Task: estimate the r²SCAN result for BaNi5Sb3 (barium nickel antimonide) (Cmcm).
Answer: formation energy per atom -0.38 eV atom⁻¹

Q: What does r²SCAN give for Ca4InO5 (I4/m)?
A: The K0 is 117 GPa.

Q: What does r2SCAN+rVV10 give for MgSb2Te4 (R-3m)?
A: The energy above the convex hull is 14 meV per atom, the cohesion energy is 2.86 eV atom⁻¹, the crystallographic density Dx is 5.92 g cm⁻³ and the formation enthalpy with spin-orbit coupling is -0.362 eV atom⁻¹.

Q: What does r²SCAN give for ScMgCu4Zn2 intermetallic (P4/mmm)?
A: The R(450 nm) is 49 %, the R(550 nm) is 61 %, the R(633 nm) is 64 % and the R(650 nm) is 67 %.

Q: What does r2SCAN+rVV10 give for C12H9Ag3As2N2O12 (P-1)?
A: The elastic stiffness C24 is 8.4 GPa, the elastic stiffness C25 is 1.4 GPa, the elastic stiffness C26 is 3.2 GPa, the elastic stiffness C34 is 13.7 GPa, the elastic stiffness C35 is 1.8 GPa and the elastic stiffness C36 is 2.0 GPa.

Task: estimate the r2SCAN+SOC result for ordered Mg0.75Zn0.25O (Pmmm).
Answer: Eg (r2SCAN+SOC) 3.76 eV

Task: estimate the r²SCAN result for MgNi4Al3 intermetallic (R-3m).
Answer: plasma frequency ωp 6.44 eV, Fermi velocity vF (rms) 6.58 ×10⁵ m/s, interconnect figure of merit ρλ 8.20 ×10⁻¹⁶ Ω m², lowest plasma frequency ωp 6.01 eV, largest principal value of ωp 6.64 eV and ρλ product along the best axis 7.69 ×10⁻¹⁶ Ω m²

Q: What does r²SCAN give for GdCo3Ga2 intermetallic (P6/mmm)?
A: The net magnetization is 0.51 T and the Fermi-level spin polarization is 31 %.